Si substituting for Ti at the (113) twin boundary in C54 TiSi2, one antisite atom per 0.72 nm², with a the shortest axis and c the longest by DFT (PBEsol) (remark: not checked against measurements; the antisite atom relaxes over 1 Å off that site) -> lowest segregation energy, referenced to a substitutional site in bulk TiSi<sub>2</sub> (negative values favour segregation) -2.15 eV
C substituting for Si at the coherent interface of C54 TiSi2(001) with O-terminated α-quartz SiO2(0001), substituting for Si 1.3 Å from the interface plane, one solute atom per 0.59 nm², matched at 1:1 surface cells, rotated by 0.1°, SiO2 strained by -2.9% and -3.4%, with a the shortest axis and c the longest by r2SCAN meta-GGA (remark: not checked against measurements; an idealized interface, with no sites tried inside the SiO2; the solute relaxes over 1 Å off that site) -> impurity segregation energy with respect to a substitutional lattice site in bulk TiSi<sub>2</sub> (negative if bound) -2.70 eV
Ti substituting for Si at the metastable form of the coincidence interface of C54 TiSi2(001) with N-terminated TiN(111), 1 antisite per 1.38 nm², 7:19 surface-cell coincidence, twist 4.2°, TiN strain -3.1% and -3.6%, axes set so that a < b < c by DFT (PBEsol) (remark: not checked against measurements; an idealized interface, with no sites tried inside the TiN; the clean interface may be only metastable) -> lowest segregation energy, referenced to a substitutional site in bulk TiSi<sub>2</sub> (negative values favour segregation) -3.51 eV
Ti substituting for Si at the coincidence interface of C54 TiSi2(001) with Si-terminated 3C-SiC(111), one antisite atom per 0.59 nm², matched at 3:7 surface cells, rotated by 10.7°, SiC strained by 1.6% and 1%, with a the shortest axis and c the longest by RPBE (remark: not checked against measurements; an idealized interface, with no sites tried inside the SiC) -> lowest segregation energy, referenced to a substitutional site in bulk TiSi<sub>2</sub> (negative values favour segregation) -2.00 eV
As substituting for Si at the coincidence interface of C54 TiSi2(001) with two sheets of graphene, substituting for Si 1.9 Å from the interface plane, one solute atom per 0.59 nm², matched at 1:4 surface cells, rotated by 0.1°, graphene strained by -2.8% and -3.4%, with a the shortest axis and c the longest by r2SCAN+rVV10 (remark: not checked against measurements; an idealized interface, with no sites tried inside the graphene) -> impurity segregation energy with respect to a substitutional lattice site in bulk TiSi<sub>2</sub> (negative if bound) -0.24 eV